- Hf8C4N (R-3m): r2SCAN bare Drude plasma energy 2.76 eV, lowest bare plasma energy over all polarisations 1.83 eV, lowest plasmon energy ħω_pl 17.91 eV, percentage of solar radiation absorbed by an opaque slab 49 %, T_vis of a 10 nm film 31 %, hyperbolic window width 0.00 eV
- Cs3Ga2F9 (P63/mmc): r2SCAN shifted to the HSE06 gap static refractive index n(0) 1.48, optical dielectric constant 2.21, refractive index at a wavelength of 589 nm 1.49, Δn(λ → ∞) 0.003, birefringence at 589 nm 0.003, Abbe number 92
- Rb₂CaThO₄ (P2/m): r2SCAN shifted to the HSE06 gap n(589 nm) at 36° from c 1.79, refractive index for 589 nm light polarised parallel to the b-axis 1.85, RI at 589 nm (vibration direction 18° from a) 1.86
- LiTlPdF₆ (P4₂nm): r2SCAN m*_DOS (electrons) 0.70 m0, conduction-band effective DOS at 300 K 1.5e+19 cm⁻³, gap to the next-higher conduction band in the same spin channel 0.32 eV, hole mass 18 m0, m*_DOS,h 14 m0, valence band effective density of states Nv at 300 K 1.3e+21 cm⁻³